The reaction Ru(PhEt)(Et-chd) → Ru(PhEt)* + Et-chd* (Ru(PhEt)(Et-chd) = (1-ethyl-1,4-cyclohexadiene)(ethylbenzene)ruthenium) at a full inhibitor layer of acetylacetone (enol) (bound by Hacac → C5H7O2* + ½ H2; 2.7 per nm²), less one molecule per cell, on bare Cu(111) (1.48 nm² cell) was studied in rev-vdW-DF2//r2SCAN+rVV10 (remark: not checked against measurements; a spectator ligand has slipped on or left its metal; the inhibitors move aside, over an unknown barrier), where its energy change of reaction from isolated reactants to adsorbed products equals 0.44 eV. Within transition-state theory on r2SCAN+rVV10, the reaction [C6H5O]* + MoCl5 → Cl* + [C6H5O]MoCl4 at a full inhibitor layer of phenol (bound by phenol → C6H5O* + ½ H2; 5.6 per nm²), less one molecule per cell, on clean (100)-oriented TiN surface (lateral cell area 1.78 nm², under 10 Pa of gas) (remark: not checked against measurements; each molecule is taken to wait as the bound ion; from a constrained structure, not a true saddle; its electronic state is in doubt; the adsorbed precursor is ionized, so this holds only at about one per cell; the top may be a constrained point on the way into the layer; with estimated vibrations) is found to have a log10 of the forward prefactor in s⁻¹ at 400 °C, with the adsorbed state as the initial state of 12.2 and a log10 k_fwd (k_fwd in s⁻¹, adsorbed reactant) at 400 °C of -0.5. The reaction [C6H7N]* + HfCl4 → [C6H7N]·HfCl4 at a full inhibitor layer of aniline (bound by aniline → aniline*; 3.3 per nm²), less one molecule per cell, on amorphous HfO2 with 6.7 × 10¹⁴ F atoms/cm² (lateral cell area 1.19 nm², under 10 Pa of gas) was studied in transition-state theory on optB88-vdW//r2SCAN+rVV10 (remark: not checked against measurements; one patch of a glass that a learned potential made; the slab has a lower form; with estimated vibrations), where its log10 of the net turnover frequency in s⁻¹ at 150 °C, neglecting competing reactions equals -4.0, its log10 of the net turnover frequency in s⁻¹ at 250 °C, neglecting competing reactions equals -1.7 and its log10 of the net turnover frequency in s⁻¹ at 350 °C, neglecting competing reactions equals -0.6. The reaction Mo(CO)2(NO)* + H2 → Mo(CO)(NO)(H2)* + CO on methylated amorphous SiO2 (a model of SiOCH), with 2.8 Si-CH3 and 1.4 OH per nm², carrying the product of O-H* + Mo(MeCp)(CO)2(NO) → O-Mo(CO)2(NO)* + MeCpH (1.45 nm² cell, gas at 10 Pa) was studied in transition-state theory on ωB97M-V//r2SCAN+rVV10 (remark: not checked against measurements; a lower path may exist; one patch of a glass that a learned potential made; the slab may have a lower form), where its Arrhenius activation energy of the reaction from the adsorbed state at 250 °C equals 1.52 eV, its log10 k_fwd (k_fwd in s⁻¹, adsorbed reactant) at 250 °C equals -1.7, its log10 of the backward rate constant (s⁻¹) at 250 °C equals 5.4 and its log10 of the reactive sticking probability at 250 °C equals -16.5. Within r2SCAN+rVV10, bis(ethylcyclopentadienyl)ruthenium adsorbed on a full inhibitor layer of 1-octanethiol (bound by OctSH → C8H17S* + ½ H2; 5.7 per nm²), less one molecule per cell, on bare Ru(0001) (1.57 nm² cell) (remark: the reference layer relaxed to a lower form) is found to have a nearest molecule-to-inhibitor H-H distance of 2.22 Å, a z-position of the precursor Ru relative to the top heavy atom of the undisturbed layer of 3.5 Å and a net Bader charge on the adsorbed molecule of 0.01 e. Within transition-state theory on optB88-vdW//r2SCAN+rVV10, (cyclopentadienyl)tris(dimethylamido)hafnium adsorbed on a full inhibitor layer of aniline (bound by aniline → C6H6N* + ½ H2; 2.7 per nm²) on W (110), bare (simulation cell cross-section 1.48 nm²) (remark: not checked against measurements; with estimated vibrations) is found to have an Arrhenius Ea for molecular desorption at 250 °C of 1.01 eV, a log10 of the rate coefficient for molecular desorption in s⁻¹ at 150 °C of 7.1, a log10 of the rate coefficient for molecular desorption in s⁻¹ at 250 °C of 9.4 and a log10 of the rate coefficient for molecular desorption in s⁻¹ at 350 °C of 11.0.